First-principles data

compound & symmetry & system & theory & remark & result \\
\hline
Al$_{2}$Ga$_{2}$PSb$_{2}$As & C2 & - & WC & - & V/N 25.0 A^3/atom \\
AlRhF6 & R-3 & - & MS2 & doubtful: it includes the strain energy of another functional's geometry & mixing energy relative to RhF$_{3}$ and AlF$_{3}$ in the R$\bar{3}$c structure 31.15 meV/atom \\
InLuSe$_{2}$ & R3m & - & HSE06 hybrid DFT & - & calculated minimum direct energy gap 2.196 eV \\
Hf$_{4}$S$_{5}$Te$_{3}$ & Pm & - & HISS+SOC & doubtful & calculated bandgap energy 0.42 eV \\
WZrS$_{2}$Te$_{2}$ & P3m1 & at 4 GPa & r2SCAN+rVV10 & - & volume change -7.785 % \\
Sn$_{5}$Ge$_{2}$Si$_{3}$ & R3m & - & DFT (PBEsol) & without LO-TO splitting & maximum zone-center phonon frequency (no LO-TO splitting) 355 cm-1 \\
V3SnC2 & P63/mmc & - & HSE06 hybrid DFT & - & B$_{0}$ 203 GPa \\
Ir$_{2}$Si & P$\bar{6}$2m & - & MS2 & - & DOS within ~0.2 eV of E$_{F}$ 0.885 states/eV per atom \\
Li$_{2}$ZrY & Fm$\bar{3}$m & - & DFT (PBEsol) & doubtful: two programs disagree under PBEsol & intrinsic resistivity at 300 K 48.5 μΩ·cm \\
magnesium sulfide (MgS) & P4$_{2}$/mnm & -1% biaxial strain in the (110) plane & DFT (PBEsol) & - & lowest zone-center optical phonon frequency (negative if imaginary) 35.93 cm-1; average lattice thermal conductivity at 300 K 12.94 W m⁻¹ K⁻¹; lattice contribution to the thermal conductivity normal to the c axis at 300 K 11.77 W m⁻¹ K⁻¹; c-axis phonon thermal conductivity κ$_{ph}$ at T = 300 K 15.28 W m⁻¹ K⁻¹; isotropic average of the lattice thermal conductivity tensor at 300 K in the absence of isotopic disorder 13.24 W m⁻¹ K⁻¹ \\
InLiLaNaCl$_{6}$ & R3 & - & r2SCAN meta-GGA & - & mass density 2.920 g/cc; average nearest-neighbor distance ⟨d$_{NN}$⟩ 2.735 Å; cell parameter a 7.227 Å; lattice parameter c 18.72 Å; average distance d$_{avg}$ from In to the 6 nearest atoms 3.201 Å; average distance d$_{avg}$ from Li to the 6 nearest atoms 2.683 Å \\
AlGaBN$_{3}$ & Imm2 & - & DFT (PBEsol) & - & low-frequency dielectric constant 11.9 \\